Computed values

compound; system; method; remark; transition-state energy relative to that on the clean surface, both referenced to the gas phase [eV]
reaction Ir(Me-amd)(CO)2* + O* → Ir(CH3NC(CH3)NCH2)(CO)2* + OH* on Ir(111) precovered with 7.4 O per nm²; 1.61 nm² cell, Me-amd: N,N'-dimethylacetamidinate; RPBE//rev-vdW-DF2; the clean surface's cell may differ in width; 1.95
HCOOH* decomposition to CHOH* and O* on the (211) face of rhodium carrying 1.7 acetylacetonate groups per square nanometer; 1.78 nm² cell, acac: acetylacetonate; optB88-vdW//rev-vdW-DF2; "the same calculation in rev-vdW-DF2 missed its lab check on clean surfaces' barriers; the clean surface's cell may differ in width"; 0.11
dissociation of adsorbed SiH3Cl into adsorbed SiH3 and Cl on the Ni-covered, Si-terminated NiSi2(111) surface (15.6 Ni nm⁻²); supercell area of 1.15 nm²; optB88-vdW//rev-vdW-DF2; "the same calculation in rev-vdW-DF2 missed its lab check on clean surfaces' barriers; it binds differently on the clean surface"; -1.49
the reaction SiH3N(CH3)2* → SiH2N(CH3)2* + H* on Si-terminated C54-TiSi2(111) precovered with 3.9 (Cp) per nm²; 1.82 nm² cell; r2SCAN+rVV10//rev-vdW-DF2; "the same calculation in rev-vdW-DF2 missed its lab check on clean surfaces' barriers; the layer has a lower arrangement that the search missed; getting through the layer probably has a higher barrier; it binds differently on the clean surface; the clean surface's cell may differ in width"; 1.17
CH3OH(ad) → CH2OH(ad) + H(ad) on Cp/Ru(0001) (Cp precoverage 1.3 × 10¹⁴ cm⁻²); supercell area of 1.59 nm²; optB88-vdW//rev-vdW-DF2; "the same calculation in rev-vdW-DF2 missed its lab check on clean surfaces' barriers; the clean surface's cell may differ in width"; 0.10
reaction Ru(CO)* → Ru* + CO* on Al-terminated RuAl(100) precovered with 16.7 O per nm²; supercell area of 1.07 nm²; RPBE//rev-vdW-DF2; "the layer has a lower arrangement that the search missed; the surface itself rearranges; counts from the reactant's rearranged layer; the top may be too high, as its layer is in a higher form than the reactant's; only an estimate, as no saddle converged"; 0.78
surface reaction H2O_ads → OH_ads + H_ads on Mo(110) with 4.5 × 10¹⁴ cm⁻² of preadsorbed N(CH3)2; supercell area of 1.12 nm²; optB88-vdW//rev-vdW-DF2; "the same calculation in rev-vdW-DF2 missed its lab check on clean surfaces' barriers; the layer rearranges into a higher form than its reference, and a lower one may exist; it binds differently on the clean surface"; 0.37
the reaction SiHCl3* → SiHCl2* + Cl* on Si-terminated tetragonal MoSi2(112) precovered with 12.1 O per nm²; 1.24 nm² cell; rev-vdW-DF2; "this method missed its lab check on clean surfaces' barriers; the layer has a lower arrangement that the search missed; the surface itself rearranges; may include a further rebuilding of the surface; the barrier may be too low, as DFT didn't follow the whole path; it binds differently on the clean surface"; 0.60
reaction Si3H8* → SiH3SiH2SiH2* + H* on Si-terminated CoSi2(111) precovered with 4.0 (Cp) per nm²; supercell area of 1.49 nm²; rev-vdW-DF2; "this method missed its lab check on clean surfaces' barriers; the layer has a lower arrangement that the search missed; the clean surface's cell may differ in width; the clean surface's value is doubtful"; 0.87
reaction C2* → 2 C* on Ru/Si-terminated CsCl-type RuSi(110) precovered with 12.3 Si per nm²; supercell area of 0.97 nm²; optB88-vdW//rev-vdW-DF2; "the same calculation in rev-vdW-DF2 missed its lab check on clean surfaces' barriers; the saddle has no imaginary mode on a rigid slab; the clean surface's value is doubtful"; -0.40
Pt(CH3)2(CO)2* scission to Pt(CH2)(CH3)(CO)2* + H* on Si-terminated PtSi (011) (axis convention b < a < c) precovered by 17.7 Pt nm⁻²; supercell area of 1.58 nm²; RPBE//rev-vdW-DF2; "the surface itself rearranges; only an estimate, as no saddle converged; the clean surface's value is doubtful; it binds differently on the clean surface"; -0.81
SiHCl3* → SiHCl2* + Cl* on Ni/Si-terminated NiSi(111) with 1.3 iPr-amd per nm²; 1.54 nm² cell, iPr-amd: N,N'-diisopropylacetamidinate; r2SCAN+rVV10//rev-vdW-DF2; "the same calculation in rev-vdW-DF2 missed its lab check on clean surfaces' barriers; a lower path, on which other bonds change too, may exist; the clean surface was searched harder than the layer; the clean surface's cell may differ in width"; 0.57